Calculated properties

[PBEsol on HSE06 geometries] InGaZnO4 (space group P2/m), Tc on Ga's site, Ga and Zn ordered in rows, charge +1, spin 3/2, about Cs symmetry, nucleus: Tc with 5 O at 1.89 to 2.09 Å, part of the defect and with the most spin: ∫(ρ↑ − ρ↓) dV over the atom's Voronoi cell = 2.117 electrons
[r²SCAN on HSE06 geometries] baddeleyite-type HfO2, (Zr_Hf + Ti_Hf) complex, charge +1, spin 1/2, about C1 symmetry, nucleus: O with 3 Hf at 2.03 to 2.19 Å, 2.76 Å from the atom with the most spin: ∫(ρ↑ − ρ↓) dV over the atom's Voronoi cell = 0.054 electrons
[hybrid DFT (HSE06)] zinc-blende GaAs (space group F-43m), vanadium (V, which isn't a vacancy) on Ga's site, charge -1, spin 3/2, about C3v symmetry, nucleus: V with 4 As at 2.50 to 2.51 Å, part of the defect and with the most spin: ∫(ρ↑ − ρ↓) dV over the atom's Voronoi cell = 2.781 electrons, s-orbital spin population in the atom's PAW sphere = 0.026 electrons, N_p↑ − N_p↓ in the atom's PAW sphere = 0.026 electrons, integrated d spin density inside the atomic PAW sphere = 2.434 electrons
[r²SCAN on HSE06 geometries] beta-CSi, Cr_Si defect, 3C polytype, charge +1, spin 1/2, about D2d symmetry, nucleus: Cr with 4 C at 1.89 to 1.90 Å, part of the defect and with the most spin: ∫(ρ↑ − ρ↓) dV over the atom's Voronoi cell = 1.216 electrons
[hybrid DFT (HSE06)] diamond cubic Si (space group Fd-3m, cubic), (Li_i + Au_Si) complex, charge 0, spin 1, about C3v symmetry, nucleus: Si with 4 Si at 2.33 to 2.36 Å, 3.8 Å from the atom with the most spin, mean of 3 alike (remark: the ground state is unsure): ∫(ρ↑ − ρ↓) dV over the atom's Voronoi cell = 0.022 electrons, s-orbital spin population in the atom's PAW sphere = 0.002 electrons, N_p↑ − N_p↓ in the atom's PAW sphere = 0.010 electrons
[r²SCAN on HSE06 geometries] monoclinic O2Zr, (Hf_Zr + F_O) complex, charge 0, spin 1/2, on the O site with 3 Zr at a mean 2.09 Å, about C1 symmetry, nucleus: Zr with 7 O at 2.07 to 2.26 Å, 3.39 Å from the atom with the most spin: ∫(ρ↑ − ρ↓) dV over the atom's Voronoi cell = 0.040 electrons
[DD-PBE0 on HSE06 geometries] alpha-Al2O3 (space group R-3c, rhombohedral), Co_i defect, charge +1, spin 1, about S6 symmetry, nucleus: Co with 6 O at 2.05 Å and 2 Al at 2.18 Å, part of the defect and with the most spin: ∫(ρ↑ − ρ↓) dV over the atom's Voronoi cell = 1.855 electrons
[hybrid DFT (HSE06)] β-Ga2O3, Re_Ga defect, charge +3, spin 1/2, on the Ga site with 6 O at a mean 2.00 Å, about Cs symmetry, nucleus: Re with 6 O at 1.86 to 2.02 Å, part of the defect and with the most spin: ∫(ρ↑ − ρ↓) dV over the atom's Voronoi cell = 0.746 electrons, s-orbital spin population in the atom's PAW sphere = 0.009 electrons, N_p↑ − N_p↓ in the atom's PAW sphere = 0.007 electrons, integrated d spin density inside the atomic PAW sphere = 0.778 electrons
[PBEsol on HSE06 geometries] wurtzite AlN, (V_Al + Mg_Al) complex, charge -1, spin 3/2, about Cs symmetry, nucleus: Mg with 4 N at 2.00 to 2.03 Å, part of the defect, 2.02 Å from the atom with the most spin: ∫(ρ↑ − ρ↓) dV over the atom's Voronoi cell = 0.005 electrons
[hybrid DFT (HSE06)] zinc-blende GaP (space group F-43m), Si on Ga's site next to Si on Ga's site, charge +1, spin 1/2, about C2v symmetry, nucleus: P with 2 Si at 2.30 to 2.31 Å and 2 Ga at 2.42 Å, 2.3 Å from the atom with the most spin: ∫(ρ↑ − ρ↓) dV over the atom's Voronoi cell = 0.131 electrons, s-orbital spin population in the atom's PAW sphere = 0.034 electrons, N_p↑ − N_p↓ in the atom's PAW sphere = 0.013 electrons, integrated d spin density inside the atomic PAW sphere = 0.017 electrons
[r²SCAN on HSE06 geometries] HfZrO4 (space group Pc), F on O's site next to W on Hf's site, polar orthorhombic phase, Hf and Zr in alternate (001) planes, charge +1, spin 1, on the O site with 2 Hf and 1 Zr at a mean 2.11 Å, about C1 symmetry, nucleus: W with 6 O at 2.02 to 2.22 Å and 1 F at 2.14 Å, part of the defect and with the most spin: ∫(ρ↑ − ρ↓) dV over the atom's Voronoi cell = 1.488 electrons
[r²SCAN on HSE06 geometries] beta-Si3N4 (space group P63/m), Hg on Si's site, charge 0, spin 1, about Cs symmetry, nucleus: Si with 4 N at 1.71 to 1.73 Å, 1.73 Å from the atom with the most spin: ∫(ρ↑ − ρ↓) dV over the atom's Voronoi cell = 0.004 electrons
[PBEsol on HSE06 geometries] diamond-cubic Ge, (V_Ge + In_Ge) complex, at the measured lattice, charge -2, spin 1/2, about C2h symmetry, nucleus: In with 6 Ge at 2.83 to 2.86 Å, part of the defect, 2.85 Å from the atom with the most spin (remark: probably depends on the cell's size; sensitive to the k-mesh): ∫(ρ↑ − ρ↓) dV over the atom's Voronoi cell = 0.011 electrons